| Formula | Space group | Method | Remark | Energy of mixing from Cu3SbS4 and Cu3SbTe4 in the I-42m structure [meV/atom] |
|---|---|---|---|---|
| Cu3SbTeS3 | Cm, monoclinic | DFT-LDA | doubtful: it includes the strain energy of another functional's geometry | 20.91 |